Task: estimate the DD-PBE0 on HSE06 geometries result for Au_Si–C_i in silicon (charge 0, spin 3/2, about Cs symmetry, nucleus: Si with 3 Si at 2.34 to 2.35 Å and 1 Au at 2.49 Å, 5.06 Å from the atom with the most spin, mean of 2 alike) (remark: a state with opposed spins is lower; the ground state is unsure).
Answer: Voronoi spin population of the atom 0.245 electrons